crystal, space group, system, method, remark, result, expt.
V₃TiSe₈, "R-3m, rhombohedral", -, r2SCAN+rVV10, -, theoretical layer band gap 0.00 eV, -
Y2AgAu3Al4, P-4m2, "(112) surface, ending in AuAl over Y2AgAuAl2", r2SCAN, -, surface energy 1.2 J/m2, -
wolframite-type indium orthoniobate, -, "point defect N_O, 4g (0.29, 0.4, 0.06)", r2SCAN with HSE06 band edges, -, transition level above valence band (+3/+2) 1.15 eV; transition level below conduction band (+3/+2) 3.65 eV; transition level above valence band (0/-1) 2.13 eV; transition level below conduction band (0/-1) 2.67 eV, -
Co₃Gd, "R-3m, rhombohedral", -, r2SCAN, -, magnetisation 0.62 T; spin polarisation at Fermi level 56 %, saturation moment per atom = 0.55 μB
BiBaSbO₆, "P-31c, trigonal", "point defect Co_Bi, host decomposition products as atomic reservoirs", r2SCAN with HSE06 band edges, further charges may be stable, formation energy with Fermi level in mid gap 1.41 eV, -
clinopyroxene ZnCaGe₂O₆, "C2/c, monoclinic", point defect Vac_Zn, r2SCAN with HSE06 band edges, -, emission width at 300 K (electron capture at charge -1) 0.68 eV, -
AlCdAsSe, "R3m, rhombohedral", point defect Vac_Al, r2SCAN+rVV10 with HSE06 band edges, further charges may be stable, transition level above valence band (+1/0) 0.89 eV; transition level below conduction band (+1/0) 1.12 eV; transition level above valence band (-2/-3) 1.66 eV; transition level below conduction band (-2/-3) 0.35 eV, -
Y₂OS₂, "P2₁/c, monoclinic", "point defect Mg_Y, on the 4e position, fractional coordinates 0.08, 0.14, 0.32", r2SCAN with HSE06 band edges, further charges may be stable, zero phonon line (electron capture at charge 0) 3.14 eV; relaxation energy (electron capture at charge 0) 0.78 eV; mean phonon energy (electron capture at charge 0) 31 meV; lower bound on the Huang Rhys factor (electron capture at charge 0) 25.3; classical barrier to nonradiative capture (electron capture at charge 0) 1.77 eV; emission peak if radiative (electron capture at charge 0) 2.35 eV, -
bixbyite diindium trioxide, -, "migration of the Zn_In–Vac_In pair, q = -4", RPA+ on HSE06's orbitals, "The guest and the vacancy have formal charges of one sign, so they may repel, and be kept together only by the definition; this method missed its lab check", migration barrier (in all three dimensions) 2.03 eV, -
InGaN2, Pmc21, "N on In's site, in equilibrium with the phases into which the crystal would decompose", r2SCAN with HSE06 band edges, -, formation energy with Fermi level in mid gap 6.11 eV, -
D023 Pd₃Mn, "I4/mmm, tetragonal", "point defect Vac_Pd×, in the palladium-rich limit, 4e position at fractional coordinates 0, 0, 0.37", r2SCAN, -, formation energy 1.4 eV, -
LiTlNd2Mo4O16, C2/c, Tl vacancy, r2SCAN with HSE06 band edges, further charges may be stable, unpaired electrons (charge 0) 1; unpaired electrons (charge -1) 0.00, -
AlZn₂CuSe₄, "I-42m, tetragonal", "(001) surface plane, terminated by half a layer of Zn, with 2 Se beneath", r2SCAN, -, surface energy 0.6 J/m2, -
alpha-As2Te3, C2/m, "(100) surface, ending in Te over As, from the bulk band edges", r2SCAN+rVV10, -, electron affinity 4.3 eV, -
β-Si3N4, P63/m, O on N's site next to Si on N's site, HSE06, the host may rearrange around O_N(0), binding energy (positive if they attract) (between neutral defects) 2.09 eV, -
ScBa₂O₄, "I4/mmm, tetragonal", "(103) surface plane, terminated by half a layer of ScO, with Ba beneath", r2SCAN, -, surface energy 0.9 J/m2, -